Calculations on the etch step (*O)3SiF + HF(g) + HF(g) → (*O)2SiF2 + *OH + HF(g) (HF breaking the Si-O back bond, with a second HF as the proton's relay) on SiO2 (amorphous, F coverage 4.1 nm⁻²) (at the silicon atom that originally has one 1.56 Å Si-F bond and 1.61, 1.62 and 1.64 Å Si-O bonds, losing the 1.64 Å bond, 1.45 nm² per cell) with transition-state theory on rev-vdW-DF2//r2SCAN+rVV10 (remark: r2SCAN+rVV10 missed its lab check on barriers; one patch of a glass that a learned potential made; one site of one small amorphous model; the surface is metastable, as it has a lower form) yield a log10 of the rate constant of crossing the barrier in s⁻¹ (from the adsorbed state, 25 °C) of -0.9, a log10 of the rate constant of crossing the barrier in s⁻¹ (from the adsorbed state, 250 °C) of 4.6 and a log10 of the rate constant of crossing the barrier in s⁻¹ (from the adsorbed state, 600 °C) of 7.4.

Calculations on the etch step (*N)2(*NH)Si(CH3) + HF(g) + H2O(g) → (*N)2(*NH)SiF + CH4(g) + H2O(g) (HF replacing CH3, with H2O as the proton's relay) on β-Si3N4(0001) with 6.0 NH2 and 6.0 NH per nm² (1.50 nm² cell) with transition-state theory on HSE06-D3(BJ)//r2SCAN+rVV10 (remark: r2SCAN+rVV10 missed its lab check on barriers; a proton is already shared or passed in the adsorbed state) yield a log10 of the rate constant of crossing the barrier in s⁻¹ (from the adsorbed state, 25 °C) of -21.7, a log10 of the rate constant of crossing the barrier in s⁻¹ (from the adsorbed state, 250 °C) of -7.1 and a log10 of the rate constant of crossing the barrier in s⁻¹ (from the adsorbed state, 600 °C) of 0.7.